Formula & Space group & Case & Theory & Remark & Result \\
\hline
C$_2$H$_6$ on the Ge(100)-(2×1):Cl surface, one Cl on every dimer atom & - & coverage 0.78 per nm², intact & HSE06-D3//r2SCAN+rVV10 & not checked against measurements & energy of adsorption, negative when adsorption is favorable -0.18 eV \\
gas-phase reaction PdCp2 + H2O → PdCp(OH) + CpH & - & - & transition-state theory on r2SCAN-D4//PBE0-D3(BJ) & not checked against measurements; the saddle lies below the separated products; a ground state's spin is unsure; the barrier from the reactants' complex may be much higher & common logarithm of the pseudo-unimolecular rate constant in s⁻¹ at 200 °C with the co-reactant at 100 Pa -7.2; common logarithm of the pseudo-unimolecular rate constant in s⁻¹ at 300 °C with the co-reactant at 100 Pa -5.4; common logarithm of the pseudo-unimolecular rate constant in s⁻¹ at 400 °C with the co-reactant at 100 Pa -4.2 \\
amorphous mixed oxide of indium, gallium and zinc in the atomic proportions 1:3:2 & - & Zn atom (bonded to 4 O; 3.23 Å from the defect) at an O vacancy holding one H (charge -1; as H on metal; the missing O was bonded to 2 In and 1 Ga; nearest metals Ga at 1.8 Å, In at 1.8 Å, In at 2.0 Å, Ga at 3.2 Å and Ga at 3.2 Å) & HSE06 on r2SCAN geometries & such values missed their lab check; a learned potential made the glass; it may ionize in a larger cell; metals trap two of the electrons, and in HSE06 such forms are almost never as stable as charge +1 & zinc-67 quadrupolar coupling C_Q 24.0 MHz \\
alpha-Al2O3 & R-3c & As on O's site, charge +5, As relaxed off the site, like an interstitial beside a vacancy, no free-carrier scattering, 1e20 defects/cm³, averaged over directions & r2SCAN + T-matrix and Boltzmann transport & this method missed its lab check on dopants that give free carriers; the defect's scattering is probably a little low & lattice thermal conductivity (LTC) at T = 200 K 30.4 W/(m·K); lattice thermal conductivity (LTC) at T = 400 K 17.3 W/(m·K); lattice thermal conductivity (LTC) at T = 600 K 12.8 W/(m·K) \\
the third intermediate in the aqueous cleavage of the Si-N bond of SiF3-N(SiH3)2 (a cluster model of silicon nitride) by NH2OH (by its O) & - & 3 further explicit waters, etchant at 1 mol/L, associative path; at this point: adduct & B3LYP-D4/C-PCM & - & internuclear distance of the scissile Si–N bond to the leaving group 1.966 Å \\
gas-phase ion-pair formation e⁻ + HfCp2Cl2 → HfCp2Cl⁺ + Cl⁻ + e⁻ & - & - & B2GP-PLYP-D3(BJ)//ωB97X-D3(BJ) & not checked against measurements & thermochemical threshold E$_{th}$(0 K) 7.07 eV \\
molybdenum & Im$\bar{3}$m & C_i–C_i defect pair, 108-site supercell, 1.48 Å apart, sharing no host neighbours, each C beside 4 Mo & RPBE on rescaled r2SCAN geometries & not checked against measurements; the interaction reaches far, so further shells and periodic images may matter & binding energy E$_b$ (positive values indicate an attractive interaction) -1.695 eV \\
gaseous WO2Me2 & - & name: dimethyldioxotungsten & ωB97X-D3(BJ) & - & zero-point vibrational energy 2.109 eV \\
the gas-phase dissociative electron attachment e⁻ + GaMe2(SiH3) → GaMe(SiH3) + CH3⁻ & - & - & r2SCAN-D4//ωB97X-D3(BJ) & not checked against measurements & thermochemical threshold E$_{th}$(0 K) 3.02 eV \\
one Au atom on free-standing pristine monolayer GaS & - & - & RPBE on r2SCAN+rVV10 geometries & not checked against measurements & E$_b$ for penetration through the sheet, from the most stable site 2.07 eV \\
L12 NbZn$_3$ & - & (001) top surface, current in that plane and perpendicular to [100], single crystal with fully diffuse surfaces & r2SCAN + a Boltzmann size-effect model & not checked against measurements; its bulk resistivity comes from a calculation that missed its lab check & ρ$_{film}$ (5 nm, 295 K) 23.4 micro-ohm cm; ρ$_{film}$ (10 nm, 295 K) 18.3 micro-ohm cm; ρ$_{film}$ (20 nm, 295 K) 15.1 micro-ohm cm \\
the gas-phase reaction GaMe2F → GaMe2 + F & - & - & r2SCAN-D4//PBE0-D3(BJ) & not checked against measurements & bond dissociation enthalpy, ΔH_298 561.3 kJ/mol \\